Calculated properties

r2SCAN predicts that Li6Br2ICl3 (P1) has a density of 2.526 g/cm³, a mean distance to the nearest neighbour of 2.428 Å, a lattice constant a of 7.027 Å, a lattice constant b of 7.043 Å, a lattice constant c of 7.055 Å and a mean distance from I to its 4 nearest neighbours of 2.721 Å.
r2SCAN predicts that MgO4W (Cmcm, no. 63) has a density of 5.703 g/cm³, a mean distance to the nearest neighbour of 1.819 Å, a lattice constant a of 5.768 Å, a lattice constant b of 8.629 Å, a lattice constant c of 6.368 Å and a mean distance from the W site to its 4 nearest neighbours of 1.780 Å. Experiment gives MgO4W (P2/c) a density of 6.89 g/cm³.
r2SCAN predicts that CoGaLa2 (R3m, no. 160) has a density of 6.806 g/cm³, a mean distance to the nearest neighbour of 2.769 Å, a lattice constant a of 4.387 Å, a lattice constant c of 17.85 Å and a mean distance from the Ga site to its 3 nearest neighbours of 2.535 Å.
r2SCAN gives AlCuIr2 (P4/mmm, no. 123) a density of 15.04 g/cm³, a mean distance to the nearest neighbour of 2.573 Å, a lattice constant a of 4.203 Å, a lattice constant c of 2.969 Å and a mean distance from the Ir site to its 12 nearest neighbours of 2.706 Å.
r2SCAN predicts that AgBaS3Y (Cmcm, no. 63) has a density of 4.879 g/cm³, a mean distance to the nearest neighbour of 2.654 Å, a lattice constant a of 4.127 Å, a lattice constant b of 13.72 Å, a lattice constant c of 10.35 Å and a mean distance from the S site to its first shell of neighbours of 2.759 Å.
r2SCAN predicts that Rh5Zn (Cmmm, no. 65) has a density of 11.71 g/cm³, a mean distance to the nearest neighbour of 2.665 Å, a lattice constant a of 3.797 Å, a lattice constant b of 11.46 Å, a lattice constant c of 3.778 Å and a mean distance from the Zn site to its 12 nearest neighbours of 2.691 Å.
r2SCAN gives CNb2Si2Sr (P4/mmm, no. 123) a density of 5.239 g/cm³, a mean distance to the nearest neighbour of 2.383 Å, a lattice constant a of 4.300 Å, a lattice constant c of 5.857 Å and a mean distance from the Nb site to its 2 nearest neighbours of 2.150 Å.
r2SCAN predicts that BiCo2SbZr2 (P-4m2, no. 115) ((1+1) SL) has a density of 9.125 g/cm³, a mean distance to the nearest neighbour of 2.644 Å, a lattice constant a of 4.330 Å, a lattice constant c of 6.125 Å, a mean distance from Bi to its 4 nearest neighbours of 2.675 Å and a mean distance from Sb to its 4 nearest neighbours of 2.629 Å.
r2SCAN gives Ag4MgTi (Cmmm, no. 65) a density of 8.147 g/cm³, a mean distance to the nearest neighbour of 2.808 Å, a lattice constant a of 4.806 Å, a lattice constant b of 8.849 Å, a lattice constant c of 4.827 Å and a mean distance from the Ag site to its 10 nearest neighbours of 2.852 Å.
r2SCAN predicts that Ca4TeSe3 (R-3m) has a density of 3.943 g/cm³, a mean distance to the nearest neighbour of 3.006 Å, a lattice constant a of 4.272 Å, a lattice constant c of 41.97 Å and a mean distance from the Ca site to its 6 nearest neighbours of 3.024 Å.
r2SCAN predicts that CdTe4Zn3 (Amm2, no. 38) has a density of 5.348 g/cm³, a mean distance to the nearest neighbour of 2.663 Å, a lattice constant a of 4.412 Å, a lattice constant b of 10.61 Å, a lattice constant c of 10.86 Å and a mean distance from Zn to its 4 nearest neighbours of 2.670 Å.
PBEsol predicts that GeInRu3Si (I4/mmm, no. 139) has a density of 10.25 g/cm³, a mean distance to the nearest neighbour of 2.563 Å, a lattice constant a of 4.213 Å, a lattice constant c of 18.94 Å and a mean distance from the In site to its 14 nearest neighbours of 2.922 Å.